Compound, Symmetry, Case, Method, Remark, Isotropic ¹¹B hyperfine coupling constant [MHz], b(¹¹B) (A∥ = a + 2b) [MHz]
BN, F-43m, "Co on B's site, charge -1, spin 3/2, about Td symmetry, nucleus: B with 4 N at 1.56 to 1.57 Å, 3.61 Å from the atom with the most spin, mean of 6 alike", r2SCAN on HSE06 geometries, in a test radical the isotropic part was over 25% off the all-electron value, -0.14, 0.51